Cu atom at the [1-210]-axis symmetric tilt grain boundary on the (10-12) plane of hcp Ru, substitutional at a Ru site 3.4 Å from the GB plane, one solute per 0.69 nm² by DFT (r2SCAN) (remark: this method missed its lab check) => ΔE<sub>seg</sub> (bulk Ru substitutional reference, negative = exothermic segregation) -0.18 eV